ScAlTa2O8 in P2 by DFT (PBEsol) → CBM effective mass 1.82 mₑ